{"formula": "ZnS (wurtzite), Mg content 33.3% of cation sites", "case": "stress-free, one quasi-random Zn32Mg16S48 cell", "xc": "DFT-HSE06", "remark": "not checked against measurements", "static dielectric constant perpendicular to c at fixed strain": 7.51, "κ_33 (static, fixed strain)": 8.01, "high-frequency dielectric constant perpendicular to the c axis": 4.59, "ε∞ (E ∥ c)": 4.67}
{"formula": "w-Zn0.67Mg0.33O with 4.17% La and 2.08% compensating vacancies on the cation sublattice", "case": "stress-free, one quasi-random Zn29Mg16La2O48 cell", "xc": "DFT-HSE06", "remark": "not checked against measurements", "static dielectric constant perpendicular to c at fixed strain": 7.51, "κ_33 (static, fixed strain)": 9.50}
{"formula": "GaN (wurtzite), Mg content 8.33% and Si content 8.33% of cation sites", "case": "(0001) film at +2% biaxial strain, one quasi-random Ga40Mg4Si4N48 cell", "xc": "r2SCAN+rVV10", "remark": "not checked against measurements", "static dielectric constant perpendicular to c at fixed strain": 10.30, "κ_33 (static, fixed strain)": 10.84}
{"formula": "wurtzite AlN with Mg on 25% of the cation sites and Hf on 25% of the cation sites, with the dopants filling adjacent basal planes in turn", "case": "stress-free, Al24Mg12Hf12N48 cell", "xc": "DFT-HSE06", "static dielectric constant perpendicular to c at fixed strain": 9.29, "κ_33 (static, fixed strain)": 10.33}
{"formula": "wurtzite Zn0.67Mg0.33O with Si on 4.17% of the cation sites and compensating vacancies on 4.17% of the cation sites", "case": "stress-free, one quasi-random Zn28Mg16Si2O48 cell", "xc": "DFT-r2SCAN", "remark": "not checked against measurements", "static dielectric constant perpendicular to c at fixed strain": 7.55, "κ_33 (static, fixed strain)": 8.65}